[PBEsol] Na3CrI6 in P-31c: volume = 35.4 Å³/atom
[PBEsol] Co4Ni3Ga in I4/mmm, (001) plane strained biaxially by -0.5%: volume = 10.6 Å³/atom
[LDA] 1T-VS2 in P-3m1, at 6 GPa: volume = 14.4 Å³/atom
[PBEsol] Ir2CoAl4 in P4/mmm: volume = 14.2 Å³/atom